cubic Hf$_2$Ru$_6$C (hafnium ruthenium carbide) (space group Fm$\bar{3}$m)
functional: r²SCAN
N(E$_F$) with SOC: 0.74 per eV per atom
cohesive energy per atom with spin-orbit coupling (SOC): 6.62 eV/atom

monoclinic Sr$_2$Pt(OH)$_8$ (space group P2$_1$/c)
functional: r²SCAN
closest O–H contact distance: 0.97 Å
closest Pt–O contact distance: 2.02 Å
closest Sr–O contact distance: 2.49 Å

TlScSeS (space group R3m)
functional: r2SCAN+rVV10
closest Sc–S contact distance: 2.60 Å
closest Sc–Se contact distance: 2.72 Å
closest Tl–Se contact distance: 3.19 Å

tetragonal Pt-V-Al compound Pt$_2$VAl (space group P4/mmm)
functional: r²SCAN
cell volume per atom: 14.4 A^3/atom